Simulation summary

At the transition-state theory on HSE06-D3(BJ)//r²SCAN+rVV10 level, the reaction C2H2(g) → C2H2* (addition to dangling bonds; one C atom bonds to each site) at two top atoms that face each other across a trough (bare Si and bare Si) on otherwise H-terminated Si(110) (surface supercell of 1.25 nm²) (remark: r2SCAN+rVV10 missed its lab check on barriers) shows a log10 of the rate of crossing the barrier in s⁻¹ (from the gas at 1 Torr, per free site, 600 °C) of 4.8, a log10 of the rate of crossing the barrier in s⁻¹ (from the gas at 1 Torr, per free site, 800 °C) of 4.8 and a log10 of the rate constant of crossing the barrier in s⁻¹ (from the adsorbed state, 400 °C) of 11.5. According to transition-state theory on HSE06-D3(BJ)//r²SCAN+rVV10 with a ωB97M-V cluster correction, the etch step (*Ge)2(*GeH)Ge• + HCl(g) → (*Ge)2(*GeH)GeCl + H(g) (the dangling bond taking Cl from HCl) on H-terminated Ge(100)-(2×1) (one H per dimer atom) (in-plane cell area of 1.28 nm²) (remark: r2SCAN+rVV10 missed its lab check on barriers; semilocal DFT tends to lower or remove radicals' barriers) has a log10 of the rate of crossing the barrier in s⁻¹ (from the gas at 1 Torr, per free site, 25 °C) of -12.5, a log10 of the rate of crossing the barrier in s⁻¹ (from the gas at 1 Torr, per free site, 250 °C) of -5.3, a log10 of the rate of crossing the barrier in s⁻¹ (from the gas at 1 Torr, per free site, 600 °C) of -1.2, a log10 of the rate constant of crossing the barrier in s⁻¹ (from the adsorbed state, 25 °C) of -6.7 and a log10 of the rate constant of crossing the barrier in s⁻¹ (from the adsorbed state, 250 °C) of 1.9.